Simulation summary

At the GGA-PBEsol level, diffusion of the Ti self-interstitial along the coincidence interface of C54 TiSi2(001) with bcc Ta(110) (matched at 6:15 surface cells, rotated by 10.7°, Ta strained by 1.6% and 0.2%, with a the shortest axis and c the longest) (remark: the same calculation in r2SCAN missed its lab check; an idealized interface; a path might leave an antisite behind) shows a migration barrier in the easiest direction minus the bulk's, plus the segregation energy of -1.58 eV.
At the r²SCAN level, diffusion of the Ti self-interstitial along the (131) twin boundary in C54 TiSi2 (conventional cell with a the shortest and c the longest edge) (remark: not checked against measurements; a path might leave an antisite behind; may depend on the cell's width) shows a migration barrier in the easiest direction minus the bulk's, plus the segregation energy of -0.27 eV.
According to r²SCAN, Rh vacancy hopping along the symmetric Σ3 (112)[11̄0] tilt boundary in CsCl-structure RhAl (remark: not checked against measurements) has a migration barrier in the easiest direction minus the bulk's, plus the segregation energy of -0.74 eV.